At the DFT (r2SCAN) level, NdSCl (P4/nmm, no. 129) shows a net magnetic moment of 1.0 μB/atom.